Task: estimate the r²SCAN ΔSCF result for an Ir dopant on a Ga site (Ir_Ga) in gallium phosphide (charge +2, atom: P with 1 Ir at 2.27 Å and 3 Ga at 2.43 Å, 2.3 Å from the defect) (remark: such values missed their lab check, which had only other elements; one k-point can split like atoms by about 0.3 eV).
Answer: P 2p BE shift due to initial-state effects, relative to the perfect lattice 1.30 eV